First-principles data

Random substitution of ruthenium by magnesium in ruthenium aluminide (Pm-3m) (2.8 per 100 lattice sites, or 6% of the Ru sites) was studied in PBEsol, where its typical spacing from one magnesium atom to the closest other magnesium atom equals 4.72 Å, its typical d_NN(Mg→Ru) equals 2.85 Å, its typical d_NN(Mg→Al) equals 2.70 Å, its typical spacing from one ruthenium atom to the closest other ruthenium atom equals 2.96 Å, its typical d_NN(Ru→Al) equals 2.54 Å and its typical spacing from one aluminum atom to the closest other aluminum atom equals 2.88 Å.

Within PBEsol, random substitution of copper by magnesium in copper (Fm-3m) (5.8 per 100 lattice sites) is found to have a typical spacing from one magnesium atom to the closest other magnesium atom of 3.27 Å, a typical d_NN(Mg→Cu) of 2.55 Å and a typical spacing from one copper atom to the closest other copper atom of 2.49 Å.